Crystal; Space group; System; Theory; Remark; Result
ordered Sn0.2Si0.6Ge0.2C; C2221; -; MACE-MPA-0 (machine-learned potential); -; bulk modulus 179 GPa
rutile tin(IV) oxide(001) surface; -; 4.8 Å film; PET-OMat-S (machine-learned potential); -; surface energy 1.9 J/m²
Ru2LaSi2; I4/mmm; neutral vacancy on the Ru sublattice, 25-atom cell, from the pure elements; r2SCAN; doubtful: it includes the strain energy of another functional's geometry; formation energy 2.7 eV
Ga2La; P6/mmm; neutral interstitial N, 24-atom cell, Ga-rich; r2SCAN+D4; doubtful: it includes the strain energy of another functional's geometry; formation energy -1.0 eV